{"compound": "tetragonal ordered Cs0.5Rb0.5K2OCl", "space_group": "P4/m, no. 83", "method": "MACE-MPA-0+D3(BJ) (machine-learned potential)", "remark": "doubtful: the cell and its end members may not have kept one structure", "energy of mixing from RbK2OCl and CsK2OCl in the P4/mbm structure [meV/atom]": 2.773}